Calculated properties

K2TlGdI6 [C2] by r2SCAN+rVV10 => lowest Γ-point optical vibrational wavenumber 12 cm⁻¹